Calculated properties

uranyl oxide (space group #164) / r2SCAN+rVV10 / enthalpy of formation -3.12 eV atom⁻¹ [expt.: UO3 (phase not stated): formation enthalpy -291 kcal/mol (298 K)]